Calculated properties

The initial uptake of bis(ethylcyclopentadienyl)ruthenium after the inhibitor bis(dimethylamino)dimethylsilane (100 Pa; a layer with a one-molecule gap in each cell wherever it stays, which leaves SiOCH with none) on TiN(111), with a full layer of O in the places of the next N, and H on one O in three versus methylated amorphous SiO2 (a model of SiOCH), with 2.8 Si-CH3 and 1.4 OH per nm² (at 10 Pa precursor) was studied in transition-state theory on optB88-vdW//r2SCAN+rVV10 (no better than guessing on published processes) (remark: r2SCAN+rVV10 missed its lab check on sticking probabilities; first steps on ideal surfaces, not a film's selectivity; one patch of a glass that a learned potential made; the limits are for a further step that takes 1 s or no time; the slab may have a lower form; this approach missed its lab check on selectivity; uptake on SiOCH may be too high; uptake on oxidised TiN is rough), where its lower bound of log10 of the oxidized-TiN-to-SiOCH uptake-rate ratio at 150 °C equals 2.2 and its upper limit of log10 of the uptake rate on oxidised TiN over that on SiOCH at 150 °C equals 18.1.